Computed values

Task: estimate the DFT (r2SCAN) result for CaLuSi2 (P21/m).
Answer: bulk modulus 77 GPa

Q: What does DFT (PBEsol) give for Ge1 Ni3 Zr4 (Pm)?
A: The bulk modulus is 144 GPa.

Task: estimate the DFT (r2SCAN) result for Sc2WRu5B2 (P4/mbm).
Answer: bulk modulus 254 GPa

Task: estimate the DFT (r2SCAN) result for alpha-B₆O.
Answer: bulk modulus 237 GPa
As measured, it has a bulk modulus of 181 GPa.